Simulation summary

Compound	Space group	System	Theory	Remark	Result
monoclinic BaTiS4	C2/c, #15	-	DFT-PBEsol	-	minimum nearest-neighbour distance 2.075 Å
orthorhombic Lu2S2Te	Immm, #71	chlorine substituting for sulfur, 1 out of 10	DFT-HSE06	-	calculated largest eigenvalue gap in the neighborhood of the Fermi level 2.357 eV; calculated occupied-unoccupied gap 0.000 eV
Cs2SiH6	P-3m1	(11-20) surface, 8.6 Å film	HISS+SOC	-	calculated band gap 3.02 eV
(110) cubic Ba2YOsO6 surface	Fm-3m, #225	t_film = 5.9 Å	DFT-r2SCAN	not the ground state	electron affinity χ 2.66 eV
CdI2	-	mercury substituting for cadmium in a sheet, 1 out of 12	vdW-DF2	-	electron affinity χ 4.82 eV
hexagonal SnAs	P6_3/mmc, #194	-	DFT-PBEsol	-	density of states within about 0.2 eV of the Fermi energy 0.266 states/eV per atom; mean magnitude of the group velocity on the Fermi surface 10.00 10⁵ m/s
tetragonal MgRh2Ni	I-4m2, #119	-	SevenNet-l3i5 (machine-learned potential)	-	mean atomic volume 13.9 Å³/atom
CaY8	I4/mmm	(110) surface, 22.6 Å film	DFT-PBEsol	-	density of states within about 0.2 eV of the Fermi energy 1.829 states/eV per atom
rhombohedral Au3TaSeS3	R3m, #160	-	DFT-PBEsol	-	harmonic mean of the directional hole effective masses 0.467 mₑ; Voigt–Reuss–Hill shear modulus 20.36 GPa; E_VRH 52.23 GPa; maximum phonon frequency at Γ (simulation cell) 374.2 cm-1; energy of mixing ΔE_mix (reference states: Au3TaSe4 and Au3TaS4, both in space group P-43m) -3.451 meV atom⁻¹; Poisson's ratio (Voigt–Reuss–Hill average) 0.283
cubic HfCoNiIn	F-43m, #216	-	HSEsol	-	net spin moment 0.50 μB/atom
AcPtI	-	neutral Pt vacancy in a sheet, 24-atom cell	DFT-HSE06	-	electron affinity χ 4.24 eV
tetragonal La2Ni3AlGe4	P-4m2, #115	-	DFT-r2SCAN	-	density of states within about 0.4 eV of the Fermi energy 0.390 states/eV per atom
(10-10) hexagonal Sc2AuAl3 surface	P6_3/mmc, #194	t_film = 13.9 Å	BEEF-vdW	doubtful: it includes the strain energy of another functional's geometry	surface energy per unit area 1.38 J/m2
cubic KTlCl2	Fm-3m, #225	-	DFT-PBEsol	-	harmonic mean of the directional hole effective masses 1.329 mₑ; Voigt–Reuss–Hill shear modulus 12.33 GPa; E_VRH 32.02 GPa; second-order elastic constant C11 52.00 GPa; second-order elastic constant C12 13.72 GPa
monoclinic ZrCu4Al8	C2/m, #12	gallium substituting for aluminum (12-fold site), 1 out of 16	HSEsol	-	density of states within about 0.4 eV of the Fermi energy 0.280 states/eV per atom
(10-10) hexagonal AuBi surface	P6_3/mmc, #194	t_film = 11.9 Å	HSEsol	-	electron work function 4.04 eV
hexagonal LaAg3Al2	P6/mmm, #191	gold substituting for silver, dopant: Au, 16.7%	MS2	-	density of states within about 0.4 eV of the Fermi energy 0.539 states/eV per atom
tetragonal Fr2MgF4	I4/mmm, #139	-	DFT-PBEsol	-	mean atomic volume 19.2 Å³/atom
Ca2RuH6	Fm-3m	(111) surface, 16.4 Å film	DFT-r2SCAN	-	electron affinity χ 1.28 eV
monoclinic PtSTe	Pm, #6	-	HSE06+D3(BJ)	doubtful: it relaxed to a cell whose proportions differ from the given one's by over 8%	density of states within about 0.4 eV of the Fermi energy 0.241 states/eV per atom
monoclinic Al3N2P	Cm, #8	neutral phosphorus monovacancy (site 1 of 2), supercell of 36 atoms	DFT-r2SCAN	-	mean outward displacement of first-shell atoms from the defect site -0.224 Å; maximum atomic displacement in the host lattice 0.308 Å
hexagonal Sr2Zn2Sb2O	P6_3/mmc, #194	neutral strontium-on-zinc antisite, 42-atom supercell, elemental reference states	DFT-r2SCAN	-	formation energy 0.50 eV
wolframite-type GaTaO4	-	sodium substituting for tantalum, 1 out of 8	DFT-r2SCAN	-	substitution energy 13.32 eV
tetragonal VAu	P4/nmm, #129	neutral interstitial oxygen, 32-atom supercell, elemental reference states	DFT-HSE06	doubtful: it includes the strain energy of another functional's geometry	formation energy 2.10 eV